Q: What does PBEsol ΔSCF on r2SCAN+rVV10 geometries give for a surface Hf atom (bonded to 6 O, and to Cl of the adsorbate; 1.1 Å below the adsorbate-free surface's top heavy atom; one of 2 alike) beside intact adsorbed HfCl4 on surface-hydroxylated m-HfO₂(001) (7.6 OH_br/nm²) (adsorbed at a surface density of 0.95 × 10¹⁴ per cm²) (remark: its lab check passed, but had no case like this; partly dissociated, with a bond stretched by over 18%; less sure for a transition metal in a compound)?
A: The ΔBE(Hf 4f7/2) vs. the substrate peak is -0.05 eV.